Computed values

According to r2SCAN+DMFT at 600 K with a fixed double counting, paramagnetic, with an assumed rate for phonons, Fe15GaGe4 in P4/mmm has a resistivity at 600 K by DMFT of 110 μΩ cm and a paramagnet's Seebeck coefficient at 600 K by DMFT of -5 μV/K.